Q: What does DFT (LDA) give for the point defect Sb$_\text{Si}$ (site 2 of 2) in ordered Ge$_{0.5}$Si$_{2.5}$N$_4$ (I$\bar{4}$) (on 1 of 10 sublattice sites) (remark: doubtful)?
A: The net spin magnetic moment per cell is 0.407 μB and the maximum atom-resolved spin moment is 0.086 μB.

Q: What does DFT-PBE give for the point defect Ti$_\text{Bi}$ in a sheet of BiBr$_3$ (bismuth tribromide) (x_Ti = 12.5%)?
A: The net spin magnetic moment per cell is 1 μB and the maximum atom-resolved spin moment is 0.771 μB.

Task: estimate the DFT-r2SCAN result for a neutral Sc vacancy in Sc2MnSe4 (Fd-3m) (28-atom cell).
Answer: net spin magnetic moment per cell 17 μB and maximum atom-resolved spin moment 4.310 μB

Task: estimate the PBE+D3(BJ) result for the point defect Nb$_\text{Sn}$ (next to 2 S and 4 Se) in SnSSe (C2/m) (x_Nb = 12.5%) (remark: doubtful: the moment doesn't fit the electron count, so bands are partly filled on this k-mesh).
Answer: net spin magnetic moment per cell 0.557 μB and maximum atom-resolved spin moment 0.249 μB

Q: What does DFT-r2SCAN give for the point defect N$_\text{O}$ (site 2 of 2) in scandium aluminum oxide (ScAl$_3$O$_6$) (R3) (x_N = 8.33%)?
A: The net spin magnetic moment per cell is 1 μB.

Q: What does vdW-DF2 give for the point defect C$_\text{N}$ (site 2 of 2) in yttrium scandium nitride (YSc$_2$N$_3$) (Immm) (x_C = 16.7%) (remark: doubtful)?
A: The net spin magnetic moment per cell is 0.192 μB and the maximum atom-resolved spin moment is 0.089 μB.

Q: What does revPBE+D3(BJ) give for the point defect P$_\text{Se}$ (2-fold site) in SrBa$_3$H$_6$N$_2$Se$_{12}$ (P$\bar{6}$) (on 1 of 12 sublattice sites)?
A: The net spin magnetic moment per cell is 1 μB and the maximum atom-resolved spin moment is 0.902 μB.

Task: estimate the DFT-r2SCAN result for the point defect W$_\text{Ta}$ (site 1 of 2) in lanthanum yttrium tantalum oxide (LaYTa$_2$O$_8$) (P2) (on 1 of 4 sublattice sites).
Answer: net spin magnetic moment per cell 1 μB and maximum atom-resolved spin moment 0.791 μB

Task: estimate the DFT-PBE result for the point defect As$_\text{C}$ in a sheet of C (carbon) (on 1 of 32 sublattice sites).
Answer: net spin magnetic moment per cell 1 μB and maximum atom-resolved spin moment 0.060 μB

Q: What does PBE+D3(BJ) give for Pb substituting for In in wurtzite InP (P63mc) (1 in 18) (remark: doubtful)?
A: The net spin magnetic moment per cell is 0.159 μB and the maximum atom-resolved spin moment is 0.028 μB.

Q: What does AM05 give for N substituting for O (site 3 of 3) in GeSi2O6 (C2) (2.78% N)?
A: The net spin magnetic moment per cell is 1 μB and the maximum atom-resolved spin moment is 0.745 μB.

Task: estimate the DFT-PBE result for the neutral point defect V$_\text{In}$ (site 3 of 3) in indium aluminum phosphide (In$_5$AlP$_6$) (P$\bar{4}$m2) (24-atom simulation cell) (remark: doubtful: the moment doesn't fit the electron count, so bands are partly filled on this k-mesh).
Answer: net spin magnetic moment per cell 1.344 μB and maximum atom-resolved spin moment 0.167 μB

Task: estimate the DFT-PBE result for Co substituting for Fe in LaFe4Sb12 (Im-3) (25% Co).
Answer: net spin magnetic moment per cell 0.000 μB and maximum atom-resolved spin moment 0.000 μB

Task: estimate the DFT-PBEsol result for the point defect C$_\text{N}$ (site 2 of 2) in beta-germanium(IV) nitride (on 1 of 16 sublattice sites).
Answer: net spin magnetic moment per cell 1 μB and maximum atom-resolved spin moment 0.241 μB

Q: What does LAK give for the neutral point defect V$_\text{Ge}$ (4-fold site) in ordered Ge$_{1.5}$Si$_{1.5}$N$_4$ (Imm2) (28-atom simulation cell)?
A: The net spin magnetic moment per cell is 0.053 μB and the maximum atom-resolved spin moment is 0.075 μB.

Task: estimate the DFT-PBEsol result for the point defect In$_\text{Cd}$ in zinc blende cadmium(II) selenide (F$\bar{4}$3m) (on 1 of 16 sublattice sites) (remark: doubtful).
Answer: net spin magnetic moment per cell 0.499 μB and maximum atom-resolved spin moment 0.087 μB

Task: estimate the DFT-PBE result for a neutral Nb vacancy (site 2 of 2) in LaYNb2O8 (C2) (24-atom cell).
Answer: net spin magnetic moment per cell 1 μB and maximum atom-resolved spin moment 0.340 μB

Task: estimate the DFT-PBE result for the neutral point defect V$_\text{Si}$ in B20 cobalt monosilicide (P2$_1$3) (32-atom simulation cell) (remark: doubtful: the moment doesn't fit the electron count, so bands are partly filled on this k-mesh).
Answer: net spin magnetic moment per cell 3.649 μB and maximum atom-resolved spin moment 0.373 μB

Task: estimate the DFT-r2SCAN result for the neutral point defect V$_\text{Br}$ in SrHBr (strontium hydride bromide) (P4/nmm) (24-atom simulation cell).
Answer: net spin magnetic moment per cell 0.999 μB and maximum atom-resolved spin moment 0.027 μB

Q: What does DFT-PBE give for the neutral point defect V$_\text{Si}$ in ZnSiO$_3$ (zinc metasilicate) (R32) (40-atom simulation cell) (remark: doubtful: the moment doesn't fit the electron count, so bands are partly filled on this k-mesh)?
A: The net spin magnetic moment per cell is 1.89 μB and the maximum atom-resolved spin moment is 0.252 μB.

Task: estimate the DFT-PBEsol result for the point defect Ge$_\text{B}$ (site 2 of 2) in Al$_2$BAs$_3$ (P3m1) (on 1 of 6 sublattice sites) (remark: doubtful).
Answer: net spin magnetic moment per cell 0.253 μB and maximum atom-resolved spin moment 0.025 μB

Task: estimate the DFT-PBEsol result for the point defect P$_\text{O}$ (next to 1 Si) in HfSiO$_4$ (hafnium orthosilicate) (Cmmm) (x_P = 25%) (remark: doubtful: the moment doesn't fit the electron count, so bands are partly filled on this k-mesh).
Answer: net spin magnetic moment per cell 0.860 μB and maximum atom-resolved spin moment 0.322 μB

Q: What does rev-vdW-DF2+U give for the point defect Sn$_\text{Al}$ in iron aluminum fluoride (FeAl$_2$F$_9$) (P$\bar{3}$m1) (x_Sn = 16.7%)?
A: The net spin magnetic moment per cell is 14 μB and the maximum atom-resolved spin moment is 4.280 μB.

Q: What does DFT-PBE give for the neutral point defect V$_\text{In}$ (site 3 of 3) in scandium indium aluminum nitride (ScIn$_3$Al$_2$N$_6$) (P3m1) (36-atom simulation cell)?
A: The net spin magnetic moment per cell is 3 μB and the maximum atom-resolved spin moment is 0.830 μB.